Simulation summary

According to TASK, the (0001) surface of hexagonal YH3O3 (space group P63/m) (8.7 Å film) (remark: doubtful: the result may have an error that comes from the set-up or the analysis) has a calculated band gap of 5.49 eV.